Calculated properties

formula, symmetry, case, functional, remark, work function Φ [eV]
TaNbInC(11-20) surface, P-6m2, t_film = 6.3 Å, HSE06, -, 3.8
Sc2O(101) surface, I41/amd, t_film = 11.9 Å, HSE12s, -, 3.2
Sc4CP2(100) surface, Pbam, t_film = 12.9 Å, PBEsol, -, 3.6
Li2BaMg2Si2(10-10) surface, R-3m, t_film = 3.9 Å, HSE06, -, 2.4
Ag5Ga4, I4/mmm, "(110) surface, 21.0 Å film", r²SCAN, "doubtful: the cells may differ in a second way, such as a distortion that only some of them made, so their differences needn't come from the stated change", 4.3
MgZr2Ti(110) surface, P4/mmm, t_film = 4.3 Å, r²SCAN, -, 3.5
Y2SiS(001) surface, I41/amd, t_film = 11.3 Å, r²SCAN, -, 3.8
TaVGe(010) surface, Pnma, t_film = 3.4 Å, r2SCAN+D3(BJ)-ATM, -, 4.1
Ti2FePt, P4/mmm, "(110) surface, 10.1 Å film", HSE06, -, 4.3
Pd2Ag7(10-10) surface, P-31m, t_film = 4.3 Å, r2SCAN+SOC, doubtful, 4.3
TaGe(001) surface, P213, t_film = 12.7 Å, r²SCAN, -, 4.2
Zr2Pt3Si4(110) surface, Cmce, t_film = 5.1 Å, LDA, -, 4.6
Ta2MoO6(001) surface, P42/mnm, t_film = 8.5 Å, SCAN+rVV10, -, 3.6
TiNiCuAl(110) surface, F-43m, t_film = 4.2 Å, LDA, -, 4.6
YScIr(001) surface, Pnma, t_film = 17.1 Å, HSEsol, -, 3.0
MnCuGa(10-10) surface, P63/mmc, t_film = 10.6 Å, HSE06, -, 4.7
Sr6InAl, I4/mmm, "(100) surface, 11.4 Å film", HSE06, -, 2.7
Sc5GeSe5(100) surface, C2/m, t_film = 11.4 Å, r²SCAN, -, 3.8
V5GaAl2(100) surface, I4/mmm, t_film = 7.3 Å, HISS, -, 4.5
Sc5Al3(100) surface, I4/mmm, t_film = 8.7 Å, r²SCAN, -, 3.4
NbCo3, -, "(0001)-oriented slab, thickness ~14 Å, Cu replacing the outermost Co atoms", HSEsol, doubtful, 4.9
HfZr2TiS8, -, "neutral sulfur vacancy (site 8 of 8) in a sheet, simulation box of 36 atoms", PBEsol, doubtful, 5.3
CoNi2Zn, R-3m, "(10-10) surface, 5.1 Å film", PBEsol, -, 4.7
V8Ru, I4/mmm, "(110) surface, 18.8 Å film", r2SCAN+SOC, -, 4.9
Zr2NbRh(110) surface, P4/mmm, t_film = 11.6 Å, PBEsol, -, 4.0
CaCuO2(110) surface, Cmmm, t_film = 8.1 Å, HSE06, doubtful, 6.4
Sc2Te, -, "(100)-oriented slab, film thickness ~8 Å", r²SCAN, -, 3.6
W3MoCr2(110) surface, P4/mmm, t_film = 6.5 Å, HSE12+SOC, -, 4.9
Pd3S2(10-11) surface, R32, t_film = 8.7 Å, PBEsol, -, 4.9
AgAl(100) surface, P4/nmm, t_film = 8.6 Å, HSE06, -, 3.9
TaPt5(100) surface, Cmmm, t_film = 9.8 Å, r²SCAN, -, 5.2
PtAg5(10-10) surface, P-62m, t_film = 12.8 Å, PBEsol, -, 4.4